{"formula": "a free-standing (111) film of 5 cation layers cut from polar orthorhombic (Pca21) HfO2", "case": "polar axis c, with 1 × (O²⁻ added on the positive face and O²⁻ taken off on the negative face) per 45 Å² cell", "xc": "PBEsol on r2SCAN+rVV10 geometries", "remark": "not checked against measurements; includes the effect of the field from its faces' net charge", "slab energy in excess of the bulk crystal divided by the total area of both surfaces [J m-2]": 1.514, "E_rel (reference: bulk monoclinic P21/c) [meV per cation]": 484.5, "formation energy per surface charge pair, referenced to the bare film (negative values are favorable) [eV]": 0.516}
{"formula": "isolated slab with 5 metal-atom layers built from bulk ferroelectric Pca21 ZrO2 in the (111) orientation", "case": "polar direction c, at the film's own equilibrium in-plane lattice, areas of the bulk-truncated cell, no surface passivation", "xc": "PBEsol on r2SCAN+rVV10 geometries", "remark": "not checked against measurements; includes the effect of the field from its faces' net charge", "slab energy in excess of the bulk crystal divided by the total area of both surfaces [J m-2]": 1.248, "E_rel (reference: bulk monoclinic P21/c) [meV per cation]": 408.8}
{"formula": "a free-standing (011) film of 8 cation layers cut from polar orthorhombic (Pca21) Hf0.5Zr0.5O2", "case": "polar axis c, Hf and Zr in alternate planes, at -1.5% biaxial strain, bare, faces named by its polarization as cut", "xc": "r2SCAN+rVV10", "remark": "not checked against measurements; the film left that phase as it relaxed, and what it became depends on the search", "surface excess energy per unit area, averaged over both sides and referenced to the equally strained crystal [J m-2]": 1.639, "ΔE vs. unstrained bulk m-phase (P21/c) [meV per cation]": 522.4, "vacuum level difference between the polar faces (positive minus negative) [eV]": 0.00}